{"formula": "(2×2) phase of fcc-site O on Pt(111) at 1/4 ML coverage", "case": "C atom (in C8H10O2Ru; bonded to 2 H, C and Ru; one of 2 alike) of the adsorbed product of the step Ru(dmbd)(CO)3 → Ru(dmbd)(CO)2* + CO* (dmbd = 2,3-dimethylbutadiene), adsorption density 0.94 nm⁻²", "xc": "r2SCAN ΔSCF on r2SCAN+rVV10 geometries", "remark": "its lab check passed, but had no case like this; the program warned about the relaxation's electronic state; the product may have lower forms", "C 1s BE (vs. E_F, one-point calibration to experiment) [eV]": 283.77}
{"formula": "CHCCHCHCHCCH on the (100) surface of rhodium", "xc": "rev-vdW-DF2", "minimum adsorbate–surface C–Rh distance [Å]": 2.03, "length of the longest C-C bond within the adsorbed species [Å]": 1.47}
{"formula": "zirconium diboride", "sg": "#191", "case": "Mg diffusing by the vacancy mechanism, replacing zirconium, with a zirconium-site vacancy as its partner", "xc": "RPBE on r2SCAN geometries", "remark": "the same calculation in r2SCAN missed its lab check; may not be converged with the cell's size", "diffusion activation energy at constant vacancy concentration [eV]": 5.37}
{"formula": "Ge–Si bond cleavage in Ge(SiH3)(OH)2-SiH3 (a cluster model of SiGe) by HF in aqueous solution", "case": "reactants plus 4 explicit H2O, etchant conc. 1 M, direct non-adduct route", "xc": "r2SCAN-D4/SMD//B3LYP-D4", "remark": "this method missed its lab check; the change with temperature is unreliable; ωB97M-V's barriers for Ge and SiGe are far above those from measured etch rates", "log10 of the reaction rate per bond in 1/s from the Eyring equation at 80 °C with 1 M etchant": -9.4}
{"formula": "cerium-doped R3m InGaZnO4 with a dopant concentration of 1.4×10²¹ cm⁻³ (11.1% of the indium sites)", "case": "gallium and zinc occupying different crystal layers, neutral dopant superlattice, r2SCAN cell parameters of the undoped host, SOC excluded", "xc": "r2SCAN", "remark": "not checked against measurements; dopant states pin the Fermi level, so the carrier count is an estimate", "mean energy of the second-lowest majority-spin Ce f level in the conduction band (above the valence band edge) [eV]": 4.06, "bottom of the second-lowest majority-spin Ce f level in the conduction band (above the valence band edge) [eV]": 3.74, "top of the second-lowest majority-spin Ce f level in the conduction band (above the valence band edge) [eV]": 4.23, "filling of the second-lowest majority-spin Ce f level in the conduction band [%]": 0.0, "share on Ce of the second-lowest majority-spin Ce f level in the conduction band [%]": 90}
{"formula": "bare AlN(10-10)", "case": "Al atom (in C4H10AlO; bonded to O and C, and to 2 N of the surface) of reacted AlMe2(OiPr) (split into C4H10AlO (on Al and N) and CH3 (on Al)), coverage 0.59 per nm²", "xc": "HSE06 ΔSCF on r2SCAN+rVV10 geometries", "remark": "its lab check passed, but had no case like this; its calibration, in a metal, may not carry over; other products may be lower", "Al 2p3/2 core-level binding energy (CLBE, from the surface's pre-adsorption vacuum level, aligned to one measured peak) [eV]": 78.88}
{"formula": "NaCl-type GaN with 16.7% Ca and 8.33% Nb substitution on the cation sublattice", "case": "zero external stress, random alloy modelled by one Ga36Ca8Nb4N48 SQS", "xc": "PBEsol", "remark": "the same calculation in r2SCAN+rVV10 missed its lab check", "energy relative to the wurtzite phase [meV per formula unit]": 438.1}
{"formula": "copper", "sg": "#225", "case": "Co_Cu–Cl_Cu defect pair, 108-site supercell, pair separation 4.39 Å, lattice-site separation 4.37 Å, 2 common host neighbors", "xc": "r2SCAN", "nearest Cl–Cu separation [Å]": 2.61, "offset Δr(Cl) from the lattice site [Å]": 0.01}
{"formula": "gaseous TaCl4(Me-amd)⁺", "case": "doublet, cation of: tetrachloro(N,N'-dimethylacetamidinato)tantalum", "xc": "ωB97X-D3(BJ)", "smallest Cl–Ta–N valence angle [degrees]": 81, "maximum Cl–Ta–N valence angle [degrees]": 152, "angle N-Ta-N [degrees]": 56}
{"formula": "carbon interstitial near the interface of nitrided SiO2 on polar 4H-SiC surfaces", "case": "5.5 Å into the amorphous SiO2 from interface 1, the Si face, (0001), of 4H-SiC against nitrided SiO2, bonded to 1 O + 1 Si at charge +2, bonded to 1 O + 2 Si at charge -1", "xc": "r2SCAN", "remark": "one site in one model; a metastable level in HSE06; includes a wider rearrangement of the stack; the same calculation in HSE06 missed its lab check", "+2/+1 CTL referenced to the 4H-SiC VBM [eV]": 0.37}
{"formula": "amorphous In-Zn-O with In:Zn = 1:2", "case": "O atom (bonded to 2 In and 2 Zn; 3.68 Å from the defect) at interstitial H (charge +1; as a hydroxyl; nearest metals Zn at 2.3 Å, Zn at 2.4 Å, In at 2.5 Å, Zn at 2.5 Å and Zn at 2.6 Å)", "xc": "HSE06 on r2SCAN geometries", "remark": "such values missed their lab check; a learned potential made the glass", "C_Q(¹⁷O) [MHz]": 3.09}
{"formula": "initially clean rutile GeO2(110) with 2.8 O atoms per nm² each replaced by 2 F atoms", "case": "removal of one surface atom as GeF4(g), simulation cell with a 1.07 nm² cross-section parallel to the surface", "xc": "RPBE//r2SCAN+rVV10", "remark": "not checked against measurements; an upper bound; sensitive to the slab's thickness", "minimum removal energy over the sites sampled, any ligands coming from the surface [eV]": 1.53}